DFT results

MEAM (force field) gives Co$_2$MnFe (space group P4/mmm) a max. Γ phonon freq. (computed cell) of 313.9 cm-1 and a mixing energy relative to CoFe and CoMn in the Pm-3m structure of -12.65 meV/atom.

DFT-r2SCAN gives Cs$_2$NaAlBr$_5$F (space group I4mm) a max. Γ phonon freq. (computed cell) of 622.2 cm-1.

DFT-HSE06 predicts that MgCd$_4$Se$_4$S (space group P1) has a max. Γ phonon freq. (computed cell) of 322.2 cm-1 and a mixing energy relative to MgCd$_4$S$_5$ and MgCd$_4$Se$_5$ in the I-4 structure of 1.076 meV/atom.

DFT-r2SCAN gives Ag$_4$SiGeS$_6$ (space group Cm) a max. Γ phonon freq. (computed cell) of 567.8 cm-1 and a mixing energy relative to Ag$_2$GeS$_3$ and Ag$_2$SiS$_3$ in the Imm2 structure of -0.156 meV/atom.

DFT-HSE06 predicts that La$_3$Au$_3$BiSbPH$_3$ (space group R3) has a max. Γ phonon freq. (computed cell) of 1315 cm-1 and a mixing energy relative to La$_3$Au$_3$Bi$_2$SbH$_3$ and La$_3$Au$_3$SbP$_2$H$_3$ in the R3 structure of -4.039 meV/atom.

EAM (force field) gives PtCuNi$_2$ (space group P4/mmm) a max. Γ phonon freq. (computed cell) of 289.6 cm-1 and a mixing energy relative to PtNi$_3$ and PtCu$_3$ in the Pm-3m structure of 5.521 meV/atom.

DFT-r2SCAN gives Y$_4$Se$_5$S (space group P-1) a max. Γ phonon freq. (computed cell) of 260.0 cm-1 and a mixing energy relative to Y$_2$Se$_3$ and Y$_2$S$_3$ in the C2/c structure of 10.09 meV/atom.

PBE0 predicts that strontium molybdate (space group P2$_1$/m) has a max. Γ phonon freq. (computed cell) of 955.8 cm-1.

DFT-r2SCAN predicts that CuAgCoBr$_4$ (space group I-4) has a max. Γ phonon freq. (computed cell) of 233.5 cm-1, a highest spin moment of any atom of 2.500 μ_B and a mixing energy relative to Cu$_2$CoBr$_4$ and Ag$_2$CoBr$_4$ in the I-42m structure of -0.424 meV/atom.

rVV10 gives Ge$_2$PtSe$_3$S$_3$ (space group Cm) a max. Γ phonon freq. (computed cell) of 310.9 cm-1 and a mixing energy relative to Ge$_2$PtS$_6$ and Ge$_2$PtSe$_6$ in the C2/m structure of 17.59 meV/atom.

Hartree-Fock predicts that CsKAuBi (space group Ama2) has a max. Γ phonon freq. (computed cell) of 136.0 cm-1 and a mixing energy relative to Cs$_2$AuBi and K$_2$AuBi in the Cmcm structure of 19.89 meV/atom.

DFT-PBEsol predicts that GaInP$_2$ (space group C2/m) has a max. Γ phonon freq. (computed cell) of 456.4 cm-1.

DFT-PBEsol predicts that RbAsCl$_2$F$_2$ (space group C2) has a max. Γ phonon freq. (computed cell) of 644.3 cm-1.

HSE06+D3 gives Hf$_3$SSe$_5$ (space group P31m) a max. Γ phonon freq. (computed cell) of 297.1 cm-1.

PET-OMAD-S (machine-learned potential) predicts that MgLaAgP2 (space group Cm) has a max. Γ phonon freq. (computed cell) of 308.1 cm-1.

DFT-HSE06 predicts that strontium phosphide (space group C2/m) has a max. Γ phonon freq. (computed cell) of 289.2 cm-1.

DFT-PBEsol gives Sb2O3 (space group P21/c) a max. Γ phonon freq. (computed cell) of 616.5 cm-1.

DFT-PBEsol predicts that CdMgZnTe$_3$ (space group Cm) has a max. Γ phonon freq. (computed cell) of 256.0 cm-1 and a mixing energy relative to CdZn$_2$Te$_3$ and CdMg$_2$Te$_3$ in the Imm2 structure of 6.670 meV/atom.

DFT-PBEsol predicts that Si$_6$Ge$_5$C (space group P31m) has a max. Γ phonon freq. (computed cell) of 678.5 cm-1 and a mixing energy relative to SiC and SiGe in the P63mc structure of 103.4 meV/atom.

DFT-r2SCAN gives Ba$_2$SeSI$_2$ (space group C2) a max. Γ phonon freq. (computed cell) of 384.4 cm-1 and a mixing energy relative to BaSI and BaSeI in the C2/m structure of 8.651 meV/atom.

DFT-HSE06 gives IrPt$_3$Sn$_8$ (space group Pm-3m) a max. Γ phonon freq. (computed cell) of 191.3 cm-1.

DFT (LDA) predicts that STe$_2$ (space group Fmmm) has a max. Γ phonon freq. (computed cell) of 227.9 cm-1.

PET-MAD-S 1.6 (machine-learned potential) gives ε-dititanium nitride a max. Γ phonon freq. (computed cell) of 633.1 cm-1.

DFT-HSE06 gives Na$_2$AuCoO$_4$ (space group Cm) (+1.5% biaxial strain in the (100) plane) a max. Γ phonon freq. (computed cell) of 693.0 cm-1, a highest spin moment of any atom of 1.742 μ_B, an E$_{strained}$ − E$_{unstrained}$ of 1.909 meV/atom and a ⟨σ$_∥$⟩ (tension positive) of 1.377 GPa.